Calculated properties

1. Rb<sub>2</sub>CaTa<sub>2</sub>O<sub>7</sub> in I4/mmm: r²SCAN atomic volume 15 Å^3/atom
2. RbNp<sub>2</sub>F<sub>11</sub> in Ibam: r²SCAN atomic volume 21 Å^3/atom